Simulation summary

ordered Rb0.5Na0.5CdSb (P-3m1) was studied in r2SCAN+rVV10, where its average QTAIM atomic volume of Rb equals 30.5 Å3, its average QTAIM atomic volume of Na equals 9.3 Å3, its average QTAIM atomic volume of Cd equals 26.4 Å3 and its average QTAIM atomic volume of Sb equals 45.0 Å3.
intermetallic Co14NiIr (P4/mmm) was studied in DFT-r2SCAN, where its average QTAIM atomic volume of Co equals 10.7 Å3, its average QTAIM atomic volume of Ni equals 11.3 Å3 and its average QTAIM atomic volume of Ir equals 16.6 Å3.